crystal	case	method	remark	out-of-plane electronic polarizability per unit area divided by ε_0 (slope of potential step vs. field) [Å]
a 3-layer stack of WS2 in AbA BcB CaC stacking	sites lettered from the bottom, anions in capitals, in an applied vertical field D/ε0, positive upward, atoms held fixed	HSE06 on r2SCAN+rVV10 geometries	not checked against measurements	15.12
3-layer stack of H-MoTe2 in AbA BcB CaC stacking	notation starts at the bottom, capitals mark anions, subject to a perpendicular field D/ε0, positive when directed upward, structure kept fixed	HSE06 on r2SCAN+rVV10 geometries	not checked against measurements	18.74
3-layer stack of InSe in AbbA BccB AbbA stacking	notation starts at the bottom, capitals mark anions, subject to a perpendicular field D/ε0, positive when directed upward, structure kept fixed	rev-vdW-DF2	not checked against measurements	22.41
3-layer stack of BN in Ab Bc Ab stacking	notation starts at the bottom, capitals mark anions, subject to a perpendicular field D/ε0, positive when directed upward, structure kept fixed	rev-vdW-DF2	not checked against measurements	6.28
a bilayer of MoSSe (Se-Mo-S from the bottom) on MoSSe (S-Mo-Se from the bottom) in AbA BcB stacking	sites lettered from the bottom, anions in capitals, in an applied vertical field D/ε0, positive upward, atoms held fixed	LDA	not checked against measurements	10.80
α-In2Se3-type monolayer of Ga2Se3 in its polar form	the polar form is taken with its fourfold metal below and sixfold above, in an applied vertical field D/ε0, positive upward, atoms held fixed	HSE06 on r2SCAN+rVV10 geometries	not checked against measurements	8.03
2L WSe₂ (3R, AbA/BcB)	notation starts at the bottom, capitals mark anions, subject to a perpendicular field D/ε0, positive when directed upward, structure kept fixed	rev-vdW-DF2	not checked against measurements	11.33
a bilayer of α-In2Se3-type In2S3 (fourfold side up) on α-In2Se3-type In2S3 (fourfold side down) in AbBcA BaCcB stacking	sites lettered from the bottom, anions in capitals, in an applied vertical field D/ε0, positive upward, atoms held fixed	HSE06 on r2SCAN+rVV10 geometries	not checked against measurements	15.27